Q: What does r2SCAN give for SrMnSbO6 (P312)?
A: The Curie point Tc is 230 K, the mean-field ordering temperature is 317 K, the paramagnetic Curie–Weiss temperature is 317 K and the magnon band width is 123 meV.

Task: estimate the r2SCAN+rVV10 result for C₈H₁₄O₁₂Sr₂ (#14).
Answer: formation energy from the elements -1.18 eV atom⁻¹

Q: What does r2SCAN give for La₃ZnGa₂ (#164)?
A: The interband part of Im ε(ω) at a photon energy of 3 eV is 10 and the interband part of Im ε(ω) at a photon energy of 5 eV is 7.1.

Q: What does r2SCAN give for Mg₂TaAl₅ (#139)?
A: The V/N is 17.0 Å³ per atom.